r²SCAN gives Cd2AgCu3Ge2Te8 in C2 a formation energy of -0.23 eV/atom.